Calculated properties

| Formula | Symmetry | Case | Theory | Remark | Effective phonon energy ħΩ in charge state +1, along the +1/0 configuration coordinate [meV] | Franck–Condon relaxation energy in charge state 0 after a vertical transition from charge state +1 [eV] | Huang–Rhys S of the final charge state 0 after a vertical transition at the geometry of charge state +1 | Effective phonon energy ħΩ in charge state 0, along the +1/0 configuration coordinate [meV] |
|---|---|---|---|---|---|---|---|---|
| α-quartz SiO2 | P3221 | B on Si's site, net spin 2 μB at charge +1 and 1 μB at charge 0, in a metastable form at charge +1 | HSE06 hybrid DFT | the same atoms are lower as another defect; such values missed their lab check | 38 | 1.29 | 36 | 29 |